According to HSE06 hybrid DFT, germanium-site boron (site 2 of 3) in ordered Sn<sub>0.25</sub>Ge<sub>0.75</sub>Te in Pm, #6 (sublattice concentration 1/12) has a calculated gap between filled and empty levels of 0.131 eV, a net spin moment of the cell of 1 μB and a largest spin moment on one atom of 0.343 μB.

According to r2SCAN50, a neutral oxygen vacancy (site 4 of 6) in NbTaSnO<sub>6</sub> in Cm, #8 (cell size N<sub>atoms</sub> = 27) has a calculated gap between filled and empty levels of 4.622 eV, a net spin moment of the cell of 2 μB and a largest spin moment on one atom of 1.532 μB.

According to DD-RSH-CAM, cadmium-site rhodium in orthorhombic cadmium stannate (sublattice concentration 1/8) has a calculated gap between filled and empty levels of 2.408 eV, a net spin moment of the cell of 3 μB and a largest spin moment on one atom of 2.531 μB.

According to DFT (PBEsol), a neutral antimony vacancy (site 3 of 8) in ordered In<sub>0.125</sub>Ga<sub>0.75</sub>Al<sub>0.125</sub>Sb in P1, #1 (cell size N<sub>atoms</sub> = 32) has a calculated gap between filled and empty levels of 0.000 eV.

According to HSE06 hybrid DFT, Sn<sub>4</sub>Ge<sub>3</sub>Si<sub>5</sub> in Pm, #6 has a calculated gap between filled and empty levels of 0.081 eV.

According to BLYP+D3, antimony-site bismuth in ordered In<sub>0.75</sub>Al<sub>0.25</sub>P<sub>0.75</sub>Sb<sub>0.25</sub> in Pm, #6 (sublattice concentration 1/4) has a calculated gap between filled and empty levels of 0.170 eV.

According to rVV10, a neutral S vacancy (site 3 of 10) in Hf2ZrSn2S10 in Cm (30-atom cell) (remark: doubtful: it relaxed to a cell whose proportions differ from the given one's by over 8%) has a calculated gap between filled and empty levels of 0.000 eV.

At the HSE06 hybrid DFT level, tantalum-site lead in tantalum arsenide in I4<sub>1</sub>md, #109 (sublattice concentration 1/18) shows a calculated gap between filled and empty levels of 0.000 eV.

At the DFT-LDA level, AlIn<sub>5</sub>As<sub>6</sub> in P3m1, #156 shows a calculated gap between filled and empty levels of 0.000 eV.

According to mBEEF, a neutral gallium vacancy (site 6 of 7) in Ga<sub>7</sub>PSb<sub>6</sub> in P1, #1 (cell size N<sub>atoms</sub> = 28) has a calculated gap between filled and empty levels of 0.000 eV.

According to r2SCAN meta-GGA, ordered Hg<sub>0.6</sub>Zn<sub>0.4</sub>Se<sub>0.4</sub>Te<sub>0.6</sub> in Cm, #8 has a calculated gap between filled and empty levels of 0.026 eV.

According to HSE06 hybrid DFT, hexagonal triuranium octoxide has a calculated gap between filled and empty levels of 0.000 eV and a largest spin moment on one atom of 0.585 μB.

According to rev-vdW-DF2, tellurium-site antimony in ordered GaTe<sub>0.5</sub>Se<sub>0.5</sub> in P6<sub>3</sub>mc, #186 (+0.8% (0001) epitaxial strain, dopant fraction 1/8) has a calculated gap between filled and empty levels of 0.000 eV.

According to DFT-LDA, magnesium-site calcium (4-fold site) in Nb<sub>6</sub>Mg<sub>3</sub>O<sub>11</sub> in P-3m1, #164 (sublattice concentration 1/6) has a calculated gap between filled and empty levels of 0.117 eV.

At the r2SCAN meta-GGA level, ordered In<sub>0.25</sub>Ga<sub>0.75</sub>P<sub>0.25</sub>Sb<sub>0.75</sub> in R3m, #160 shows a calculated gap between filled and empty levels of 0.152 eV.

According to HSE06 hybrid DFT, a neutral Ge vacancy (site 2 of 2) in GeSi3 in P3m1 (32-atom cell) has a calculated gap between filled and empty levels of 0.000 eV.